Compound; Space group; Case; Method; Result
CaAuGa; Imm2; (100) surface, 6.7 Å film; GGA-PBEsol; density of states within about 0.2 eV of the Fermi energy 0.698 states/eV per atom
VO; P4/nmm; (100) surface, 7.0 Å film; r²SCAN; density of states within about 0.2 eV of the Fermi energy 0.690 states/eV per atom
HfTa₅Mn₆; Cmmm, no. 65; (010)-oriented surface, 12.9 Å thick layer; GGA-PBEsol; "density of states within about 0.2 eV of the Fermi energy 0.739 states/eV per atom; spin polarization around the Fermi energy -10.75 %; highest spin magnetic moment among all atomic sites 1.523 μB"
TaWAu; P4/nmm, no. 129; -; HSE; density of states within about 0.2 eV of the Fermi energy 0.505 states/eV per atom
In₂Cu₂Sn; C2/c, no. 15; (001)-oriented surface, 8.6 Å thick layer; GGA-PBEsol; density of states within about 0.2 eV of the Fermi energy 0.447 states/eV per atom
Ca2Ni2Zn; Immm; (100) surface, 8.2 Å film; r2SCAN+rVV10; density of states within about 0.2 eV of the Fermi energy 0.542 states/eV per atom
Fe4Ni5; Immm; (010) surface, 8.8 Å film; r²SCAN; "density of states within about 0.2 eV of the Fermi energy 0.749 states/eV per atom; spin polarization around the Fermi energy -58.13 %; highest spin magnetic moment among all atomic sites 3.169 μB"
NbV₂Mo; P4/mmm, no. 123; (110)-oriented surface, 8.7 Å thick layer; optB88-vdW; density of states within about 0.2 eV of the Fermi energy 1.199 states/eV per atom